First-principles data

PBE predicts that ScMoGa2 (Pmm2) (+1% biaxial strain in the (001) plane) has a density of states within about 0.2 eV of the Fermi energy of 0.724 states/eV per atom, an average Fermi velocity of 3.029 10⁵ m/s, an E_strain of 1.854 meV per atom and a direction-averaged in-plane stress σ_ip (positive for tension) of 1.959 GPa.